DFT results

Q: What does DFT-r2SCAN give for Ca2Ir3Ga5 in Ibam?
A: The interband ε2 at 3 eV is 9.8 and the interband ε2 at 5 eV is 9.4.

Task: estimate the DFT-r2SCAN result for YHfP₂ in No. 166.
Answer: ρλ product along the least favorable axis 15.0 ×10⁻¹⁶ Ω m²